Crystal & Case & Method & Remark & Result \\
\hline
Q³ α-cristobalite SiO2(101) surface (4.9 SiOH nm⁻²) & band of the antisymmetric deformation of CH3 bonded to Si (6 modes per cell) at the reacting site before the step O-SiMe3* + SiH2Cl2 → O-SiH2Cl* + SiMe3Cl (earlier: SiMe3(NMe2) binds at O-H and loses NMe2 as HNMe2), simulation cell of 1.6 nm² & DFT (PBEsol) & such values missed their lab check in r2SCAN+rVV10 & intensity-weighted mean harmonic frequency 1388 cm⁻¹ \\
F-substituted a-HfO2 that started with 6.7 OH per nm², with 6.7 F per nm² replacing OH & recoil ejection of HfF from the surface, E_recoil = 16.91 eV applied to HfF as a whole along the outward surface normal, 2 Hf-O and 3 Hf-F surface bonds, Hf 1.90 Å below the topmost atom, 1.19 nm² cell, 0 K, single trajectory, desorbing fragment = kicked atoms and any ligands dragged along, minus those lost & r²SCAN molecular dynamics & a learned potential made the glass & spin moment integrated in the departing fragment's atomic spheres at 14.26 fs 0.00 μ_B; spin moment integrated in the departing fragment's atomic spheres at 26.52 fs 0.00 μ_B; spin moment integrated in the departing fragment's atomic spheres at 42.92 fs 0.00 μ_B; spin moment integrated in the departing fragment's atomic spheres at 66.58 fs 0.00 μ_B; spin moment integrated in the departing fragment's atomic spheres at 95.23 fs 0.00 μ_B; spin moment integrated in the departing fragment's atomic spheres at 133.89 fs 0.00 μ_B \\